Computed values

V5AlC2 (#71) | time-dependent r²SCAN | position of the main maximum of −Im(1/ε) in TD-DFT: 22.6 eV
epsilon-InSe (P-6m2), (10-13) surface | r²SCAN+rVV10 | γ_surf: 0.63 J m⁻²
Ba2Bi3 (#71) | phonons alone in PBEsol, at 300 K | electron mean free path at 300 K: 3.8 nm
Nb3Al (#194), start: r²SCAN | G₀W₀@r²SCAN | G0W0 electron lifetime at 2 eV: 5.6 fs | λ_IMFP of electrons at an energy of 2 eV (G0W0): 1.9 nm | quasihole lifetime at 2 eV from one-shot GW: 3.8 fs | inelastic mean free path (IMFP) of 2 eV holes from G₀W₀: 0.9 nm | λ_IMFP of electrons at an energy of 5 eV (G0W0): 0.5 nm